Calculations on Ag2Hg2P2SSe7 (P1, #1) with r2SCAN meta-GGA yield a directional harmonic mean hole mass ⟨1/m_h*⟩⁻¹ of 0.699 m_0, a highest Γ-point phonon frequency of the simulation cell of 488.3 cm^-1 and an excess enthalpy over a mechanical mixture of Pc AgHgPS4 and Pc AgHgPSe4 of 2.029 meV per atom.